Within r2SCAN+rVV10, monoclinic GeNbSe4 (P2_1, No. 4) is found to have an energy above the convex hull of 54 meV/atom, a cohesion energy of 4.21 eV/atom and a volumetric mass density of 5.72 g/cm^3.
V4Al5 (C2/m) was studied in r2SCAN meta-GGA, where its energy above the convex hull equals 68 meV/atom.